Calculated properties

aqueous [Fe(C2H7O7P2)(H2O)4]²⁺, octahedral, sextet, ligand bound by 2 phosphoryl O, protonated at alcohol O and phosphoryl O ×3; ligand, in any protonation state: 1-hydroxyethane-1,1-diphosphonate by ωB97M-V/SMD//B3LYP-D4 with no outer waters => lowest Wiberg bond order from Fe to the ligand's phosphoryl O 0.30, highest Wiberg bond order from Fe to the ligand's phosphoryl O 0.41, lowest Wiberg bond order from Fe to water 0.22, highest Wiberg bond order from Fe to water 0.25